Computed values

ordered Ge0.5Sn0.5O2 (space group P2_1/c, No. 14)
functional: r²SCAN
density: 6.618 g/cm³
mean distance to the nearest neighbour: 1.915 Å
lattice constant a: 5.463 Å
lattice constant b: 4.624 Å
lattice constant c: 5.476 Å
β of the conventional cell: 112.1 °

TiVRuSi2 (space group Pmc2_1, No. 26)
functional: r²SCAN
density: 6.105 g/cm³
mean distance to the nearest neighbour: 2.426 Å
lattice constant a: 3.734 Å
lattice constant b: 6.118 Å
lattice constant c: 6.098 Å
mean distance from Ti to its 15 nearest neighbours: 2.882 Å